Simulation summary

Ga3Al3As5Bi (P3m1, No. 156) was studied in DFT (PBE), where its crystallographic density D_x equals 4.807 g/cm³, its mean distance to the closest neighbouring atom equals 2.507 angstrom, its lattice parameter a equals 4.137 angstrom, its unit cell dimension c equals 20.36 angstrom and its average distance from the Bi site to its 4 nearest neighbors equals 2.687 angstrom.
PdPtRb4F12 (R-3m, No. 166) was studied in DFT (PBE), where its crystallographic density D_x equals 4.248 g/cm³, its mean distance to the closest neighbouring atom equals 2.213 angstrom, its lattice parameter a equals 6.222 angstrom, its unit cell dimension c equals 30.48 angstrom and its average distance from the Rb site to its 12 nearest neighbors equals 3.120 angstrom.
Within DFT (r2SCAN), Sr2SO5 (C2/m, No. 12) is found to have a crystallographic density D_x of 3.872 g/cm³, a mean distance to the closest neighbouring atom of 1.784 angstrom, a lattice parameter a of 13.25 angstrom, a lattice constant b of 5.672 angstrom, a unit cell dimension c of 7.156 angstrom and a β angle of the conventional unit cell of 113.6 deg.
Measurements on unstrained CsCdCl3 (P63/mmc) find a density of 3.96 g/cm³ (single crystal, measured density). Within DFT (PBEsol), cubic CsCdCl3 (Pm-3m) (+3% biaxial strain in the (001) plane) is found to have a crystallographic density D_x of 3.967 g/cm³, a mean distance to the closest neighbouring atom of 2.837 angstrom, a d_min(Cl–first shell) of 2.557 angstrom, a longest center-to-vertex distance in the Cl coordination polyhedron of 2.683 angstrom and a (001) out-of-plane strain of -1.821 %.
Within DFT (PBEsol), ordered Ca0.5Sr0.5HfO3 (P4/mmm, No. 123) is found to have a crystallographic density D_x of 7.002 g/cm³, a mean distance to the closest neighbouring atom of 2.218 angstrom, a lattice parameter a of 5.797 angstrom, a unit cell dimension c of 4.098 angstrom and an average distance from the Hf site to its 6 nearest neighbors of 2.049 angstrom.
CrWO6 (P4/nmm, No. 129) was studied in DFT (PBEsol), where its crystallographic density D_x equals 5.011 g/cm³, its mean distance to the closest neighbouring atom equals 1.708 angstrom, its lattice parameter a equals 5.059 angstrom, its unit cell dimension c equals 8.591 angstrom and its average distance from the Cr site to its 5 nearest neighbors equals 1.736 angstrom.
Within DFT (PBE), HfSi5C6 (P3m1, No. 156) is found to have a crystallographic density D_x of 4.757 g/cm³, a mean distance to the closest neighbouring atom of 1.921 angstrom, a lattice parameter a of 3.159 angstrom, a unit cell dimension c of 15.79 angstrom and an average distance from the Hf site to its 4 nearest neighbors of 2.113 angstrom.
Within DFT (PBEsol), NbZrPb2O6 (P4/mmm, No. 123) is found to have a crystallographic density D_x of 8.427 g/cm³, a mean distance to the closest neighbouring atom of 2.197 angstrom, a lattice parameter a of 4.091 angstrom, a unit cell dimension c of 8.177 angstrom and an average distance from the Zr site to its 6 nearest neighbors of 2.064 angstrom.
Within DFT (PBEsol), LaRh2InSn (I4mm) is found to have a crystallographic density D_x of 8.882 g/cm³, a mean distance to the closest neighbouring atom of 2.749 angstrom, a lattice parameter a of 4.431 angstrom, a unit cell dimension c of 11.01 angstrom and an average distance from the Sn site to its 5 nearest neighbors of 2.621 angstrom.
K6OBr4 (R-3c, No. 167) was studied in DFT (r2SCAN), where its crystallographic density D_x equals 2.652 g/cm³, its mean distance to the closest neighbouring atom equals 2.859 angstrom, its lattice parameter a equals 12.51 angstrom, its unit cell dimension c equals 15.82 angstrom and its first-shell ⟨d⟩ at the K site equals 2.583 angstrom.
AlInZnO4 (Imma, No. 74) was studied in DFT (PBE), where its crystallographic density D_x equals 5.591 g/cm³, its mean distance to the closest neighbouring atom equals 1.993 angstrom, its lattice parameter a equals 5.987 angstrom, its lattice constant b equals 6.199 angstrom, its unit cell dimension c equals 8.680 angstrom and its average distance from the Zn site to its 4 nearest neighbors equals 2.042 angstrom.
NaCuS (P4/nmm) was studied in DFT (PBEsol), where its crystallographic density D_x equals 4.024 g/cm³, its mean distance to the closest neighbouring atom equals 2.552 angstrom, its lattice parameter a equals 3.856 angstrom, its unit cell dimension c equals 6.584 angstrom and its average distance from the S site to its 4 nearest neighbors equals 2.400 angstrom.
Within DFT (PBE), ordered Sc0.5Ga0.5N (R-3m, No. 166) is found to have a crystallographic density D_x of 5.562 g/cm³, a mean distance to the closest neighbouring atom of 2.188 angstrom, a lattice parameter a of 3.142 angstrom, a unit cell dimension c of 14.95 angstrom and an average distance from the Sc site to its 6 nearest neighbors of 2.226 angstrom.
NiZrSi4 (R-3m, No. 166) was studied in DFT (PBEsol), where its crystallographic density D_x equals 4.705 g/cm³, its mean distance to the closest neighbouring atom equals 2.373 angstrom, its lattice parameter a equals 3.676 angstrom, its unit cell dimension c equals 23.73 angstrom and its average distance from the Zr site to its 8 nearest neighbors equals 2.762 angstrom.
Within DFT (PBEsol), SrRuSe3 (Imma) is found to have a crystallographic density D_x of 6.479 g/cm³, a mean distance to the closest neighbouring atom of 2.614 angstrom, a lattice parameter a of 5.801 angstrom, a lattice constant b of 9.559 angstrom, a unit cell dimension c of 7.869 angstrom and an average distance from the Se site to its 2 nearest neighbors of 2.525 angstrom.
Within DFT (PBE), CoNdB2 (Pmn2_1, No. 31) is found to have a crystallographic density D_x of 7.347 g/cm³, a mean distance to the closest neighbouring atom of 2.052 angstrom, a lattice parameter a of 3.084 angstrom, a lattice constant b of 5.330 angstrom, a unit cell dimension c of 6.183 angstrom and an average distance from the Nd site to its 7 nearest neighbors of 2.894 angstrom.
Within DFT (PBEsol), BAlP2 (P-4m2, No. 115) is found to have a crystallographic density D_x of 2.636 g/cm³, a mean distance to the closest neighbouring atom of 2.111 angstrom, a lattice parameter a of 3.470 angstrom, a unit cell dimension c of 5.217 angstrom and an average distance from the B site to its 4 nearest neighbors of 2.043 angstrom.
Cd2Mg5O7 (I4/mmm, No. 139) was studied in DFT (PBE), where its crystallographic density D_x equals 4.921 g/cm³, its mean distance to the closest neighbouring atom equals 2.116 angstrom, its lattice parameter a equals 3.157 angstrom, its unit cell dimension c equals 31.03 angstrom and its average distance from the Cd site to its 6 nearest neighbors equals 2.273 angstrom.
Within DFT (PBEsol), ordered Ta0.5Nb0.5C (P-6m2, No. 187) is found to have a crystallographic density D_x of 10.90 g/cm³, a mean distance to the closest neighbouring atom of 2.256 angstrom, a lattice parameter a of 3.028 angstrom, a unit cell dimension c of 5.713 angstrom and an average distance from the C site to its 6 nearest neighbors of 2.258 angstrom.
Within DFT (r2SCAN), VTi2ZrSi8 (Pmm2, No. 25) is found to have a crystallographic density D_x of 4.414 g/cm³, a mean distance to the closest neighbouring atom of 2.499 angstrom, a lattice parameter a of 3.537 angstrom, a lattice constant b of 3.583 angstrom, a unit cell dimension c of 13.73 angstrom and an average distance from the V site to its 10 nearest neighbors of 2.604 angstrom.
TaSi5C5Sn (P3m1, No. 156) was studied in DFT (PBEsol), where its crystallographic density D_x equals 5.485 g/cm³, its mean distance to the closest neighbouring atom equals 1.957 angstrom, its lattice parameter a equals 3.136 angstrom, its unit cell dimension c equals 17.78 angstrom and its average distance from the Ta site to its 4 nearest neighbors equals 2.661 angstrom.
Within DFT (PBE), ordered Mg0.5Zn0.5Ga2N2F2 (F-43m, No. 216) is found to have a crystallographic density D_x of 4.811 g/cm³, a mean distance to the closest neighbouring atom of 2.001 angstrom, a lattice parameter a of 8.842 angstrom and an average distance from the Ga site to its 3 nearest neighbors of 1.989 angstrom.
When Co2Hf (Fd-3m) is measured, a = 6.918 Å (C15 Cu2Mg type). Within DFT (PBEsol), Co2Hf (Fd-3m, No. 227) is found to have a crystallographic density D_x of 12.75 g/cm³, a mean distance to the closest neighbouring atom of 2.527 angstrom, a lattice parameter a of 6.759 angstrom and an average distance from the Co site to its 6 nearest neighbors of 2.390 angstrom.
Measurements on InAgTe2 (chalcopyrite, I-42d) find a density of 6.08 g/cm³. Within DFT (r2SCAN), InAgTe2 (P-4m2, No. 115) is found to have a crystallographic density D_x of 5.830 g/cm³, a mean distance to the closest neighbouring atom of 2.794 angstrom, a lattice parameter a of 4.548 angstrom, a unit cell dimension c of 6.581 angstrom and a shortest Ag–X distance (X any atom) of 2.781 angstrom.